freestanding (100)-oriented antipolar Pbca ZrO2 thin film with a thickness of 4 cation layers, Miller indices referred to a 10.1 × 5.3 × 5.1 Å cell, clean surface by r2SCAN+rVV10 (remark: not checked against measurements) => size of the in-plane polar shift between the cation and anion sublattices in the middle of the film 0.022 Å, magnitude of the cation off-centring relative to the anions, perpendicular to the surface, at the centre of the film 0.000 Å